DFT results

[HSE] NiBiSe, (001) film, about 9 Å thick, with Sb for the outermost Bi: computed E_gap = 0.00 eV
[HSE] orthorhombic FeNiGa6 (Pmn21): electronic DOS in a window of about ±0.4 eV centered on the Fermi energy = 0.216 states/eV per atom
[r²SCAN] monoclinic SnGe5 (P21), neutral germanium vacancy defect (v_{Ge}) (site 4 of 5), supercell of 24 atoms, under tin-rich conditions: formation energy = 2.25 eV
[SCAN+rVV10] NiBi2F8, lead atom occupying a bismuth lattice site (Pb_{Bi}) in a sheet, 1 out of 6 (remark: not the ground state): E_vac − E_VBM = 8.18 eV
[r²SCAN] monoclinic Pd8Au2Te (C2/m), (100) facet, thickness t = 6.9 Å: work function Φ = 4.99 eV
[GGA-PBEsol] IrNi5Zn6 (Cmmm), (010) surface, 18.3 Å film: work function Φ = 4.85 eV
[r²SCAN] rhombohedral Pd2NiAu (R-3m), (10-10) facet, thickness t = 5.6 Å: net magnetic moment μ = 0.40 μB/atom
[PBEsol+DMFT] Fe3Al, (10-10) film, about 9 Å thick ({10-10} on the underlying hexagonal axes), with Mn for the outermost Fe: highest long-lived on-site d-electron moment in the paramagnetic (PM) phase = 2.598 Bohr magnetons, maximum instantaneous local moment of a d shell = 3.048 Bohr magnetons